{"formula": "InGaS2", "sg": "P63mc", "xc": "PET-MAD-S 1.6+D3(BJ) (machine-learned potential)", "bulk modulus [GPa]": 35}